Within LAK on r²SCAN geometries, an O atom (bonded to 2 In and 1 Zn; 3.81 Å from the defect) at an O vacancy (charge 0; the missing O was bonded to 3 In and 1 Ga; nearest metals In at 2.2 Å, Ga at 2.2 Å, In at 2.4 Å, In at 2.8 Å and In at 3.0 Å) in underdense amorphous InGaZnO4 of density 5.53 g/cm³ (remark: such values missed their lab check; a learned potential made the glass) is found to have a C_Q (e²qQ/h) of ¹⁷O of 4.01 MHz.